{"compound": "pyrochlore La2Hf2O7", "space_group": "Fd-3m", "method": "HSE06", "magnetic moment [μB/atom]": 0.00}
{"compound": "C14 HfAl2", "system": "(10-10) slab, slab: large", "method": "RPBE", "ΔE_H (RPBE) [eV]": -0.596}